Si [C2/m], +3.6% biaxial strain in the (010) plane, other dimensions held by HSE06 → mean distance to the nearest neighbour 2.389 Å, shortest distance from Si to its first shell of neighbours 2.360 Å, longest distance from Si to its first shell of neighbours 2.502 Å